Simulation summary

polar orthorhombic (Pca21) Hf0.5Zr0.5O2 with Be on 3.12% of the cation sites and compensating vacancies on 1.56% of the O sites, (001) film at +2% biaxial strain, one quasi-random Zr16Hf15BeO63 cell, single domain, axis 1 the long one and 3 along the polarization as counted from fluorite; r2SCAN+rVV10; clamped-ion piezoelectric coefficient e33: 0.54 C/m2; internal-relaxation part of the piezoelectric stress coefficient e33: -2.45 C/m2; clamped-ion elastic stiffness C33: 411 GPa
Pca2₁ Hf0.5Zr0.5O2 with 6.25% Ba on cation sites, compensated by vacancies on 3.12% of O sites, ε_biax = -2%, (001) film, one Hf15Zr15Ba2O62 SQS, monodomain, axes: 1 long, 3 along P (P = 0 in fluorite); r2SCAN+rVV10 (remark: functionals disagree widely); clamped-ion piezoelectric coefficient e33: 0.57 C/m2; internal-relaxation part of the piezoelectric stress coefficient e33: -1.61 C/m2